DFT results

| formula | symmetry | case | functional | remark | ionization energy [eV] |
|---|---|---|---|---|---|
| Ag3PO4 | No. 15 | (001) surface plane, top layer half a layer of Ag, then Ag and O, from the bulk band edges | DFT-HSE06 | - | 6.09 |
| LiGaSiO4 | Pna21 | (110) surface, ending in Li over O and LiO, from the bulk band edges | DFT-HSE06 | - | 8.69 |
| Sr(N3)2 | No. 70 | (011) surface plane, top layer N, then N, N and Sr, from the bulk band edges | DFT-r2SCAN | - | 6.67 |
| Sr2CrMoO6 | No. 12 | (111) surface plane, top layer 2 O, then O, from the bulk band edges | r2SCAN+U | - | 4.53 |
| Ga4Sb3As | No. 121 | (001) surface plane, top layer half a layer of Sb, then 2 Ga, from the bulk band edges | DFT-HSE06 | - | 4.96 |
| BaAgSb | No. 194 | (10-11) surface plane, top layer half a layer of Ba, then Ag, from the bulk band edges | DFT-HSE06 | - | 2.47 |
| SrGd2O4 | No. 62 | (001) surface plane, top layer O, then O and Sr, from the bulk band edges | DFT-r2SCAN | - | 5.46 |
| phenakite-type Li2BeF4 | - | (21-31) surface plane, top layer Li, then Li and 3 F, from the bulk band edges | DFT-r2SCAN | - | 9.16 |
| Ba3CaRuO6 | No. 167 | (01-12) surface plane, top layer O, then Ba, from the bulk band edges | DFT-r2SCAN | - | 3.30 |
| DyAlO3 | Pnma | (001) surface, ending in 2 O over O, from the bulk band edges | DFT-r2SCAN | 4f levels left out | 6.90 |
| LaCuZr2N4 | No. 63 | (001) surface plane, top layer half a layer of LaCuN, then N, from the bulk band edges | DFT-r2SCAN | - | 3.07 |
| A-type La2O3 | - | (10-10) surface plane, top layer half a layer of O, then LaO, from the bulk band edges | DFT-HSE06 | - | 5.44 |
| Cd4BeTe5 | No. 82 | (210) surface plane, top layer Te, then Cd4BeTe3, from the bulk band edges | r2SCAN+rVV10 | - | 5.52 |
| AgInAl4Se8 | No. 5 | (001) surface plane, top layer AlSe, then Se, from the bulk band edges | r2SCAN+rVV10 | - | 5.66 |
| CaS3O10 | No. 14 | (010) surface plane, top layer O (out of SO), then O, O, S (out of SO) and SO, from the bulk band edges | DFT-HSE06 | - | 10.00 |
| Sr2SnS4 | No. 40 | (100) surface plane, top layer half a layer of Sr, then S, from the bulk band edges | r2SCAN+rVV10 | - | 5.26 |
| CdZnO2 | Pna21 | (100) surface, ending in CdZnO over O, from the bulk band edges | DFT-HSE06 | - | 6.57 |
| Sr2VN3 | No. 15 | (010) surface plane, top layer 2 Sr, then 2 N, from the bulk band edges | DFT-r2SCAN | - | 2.41 |
| BiB2O4F | No. 145 | (2-1-11) surface plane, top layer O, then O and O, from the bulk band edges | DFT-r2SCAN | - | 7.36 |
| GdOBr | No. 129 | (001) surface plane, top layer Br, then Gd, from the bulk band edges | DFT-HSE06 | - | 7.83 |
| Sc3GaO6 | No. 148 | (10-11) surface plane, top layer half a layer of Sc, then O and ScO2, from the bulk band edges | DFT-HSE06 | - | 6.70 |
| ZnGeAsP | No. 9 | (010) surface plane, top layer ZnGeAsP, then ZnGeAsP, from the bulk band edges | DFT-HSE06 | - | 5.43 |
| CdC10N2H8I2 | No. 65 | (061) surface plane, top layer 2 H (out of CdC2N2H4), then 2 H, half a layer of C8I2, CdC2N2H2 (out of CdC2N2H4) and 2 H, from the bulk band edges | r2SCAN+rVV10 | - | 5.34 |
| La4PdO7 | C2/m | (010) surface, ending in La4PdO7 over La4PdO7, from the bulk band edges | DFT-HSE06 | - | 4.85 |
| Mg2CdSeS2 | No. 36 | (100) surface plane, top layer MgS, then MgS, from the bulk band edges | r2SCAN+rVV10 | - | 6.59 |
| brannerite-type CuV2O6 | No. 12 | (010) surface plane, top layer CuV2O6, then CuV2O6, from the bulk band edges | DFT-r2SCAN | - | 7.12 |
| CuSe2O5 | No. 15 | (100) surface plane, top layer Se, then 2 O, from the bulk band edges | DFT-HSE06 | - | 6.91 |
| Sr4SnO6 | No. 167 | (02-21) surface plane, top layer O (out of Sr2O2), then O and Sr, from the bulk band edges | DFT-r2SCAN | - | 5.31 |
| RbSbBrF3 | No. 2 | (010) surface plane, top layer F, then Sb, from the bulk band edges | DFT-HSE06 | - | 6.56 |
| Ca2NF | No. 227 | (210) surface plane, top layer Ca, then Ca2N2F2, from the bulk band edges | DFT-HSE06 | - | 3.37 |
| MgCuP | No. 62 | (100) surface plane, top layer Mg, then Cu, from the bulk band edges | DFT-r2SCAN | - | 2.67 |
| MnNbF6 | No. 2 | (101) surface plane, top layer F, then 2 F, from the bulk band edges | DFT-HSE06 | - | 6.26 |